Simulation summary

Within HSE06 ΔSCF on r2SCAN+rVV10 geometries, a C atom (in a molecule with no bond to the surface; bonded to H and 2 C; one of 4 alike) of intact adsorbed benzotriazole on α-cristobalite SiO2(101) with 2.4 OSiMe3 and 2.4 OH per nm² (coverage 0.61 per nm²) (remark: its lab check passed, but had no case like this; one of several forms of this termination) is found to have a C 1s core-level binding energy (CLBE, from the surface's pre-adsorption vacuum level, aligned to one measured peak) of 289.98 eV.

A C atom (bonded to H and C, and to O of the surface) of intact adsorbed C2H2 on bare α-Al2O3(0001) (coverage 0.73 per nm²) was studied in PBEsol ΔSCF on r2SCAN+rVV10 geometries, where its C 1s core-level binding energy (CLBE, from the surface's pre-adsorption vacuum level, aligned to one measured peak) equals 290.67 eV.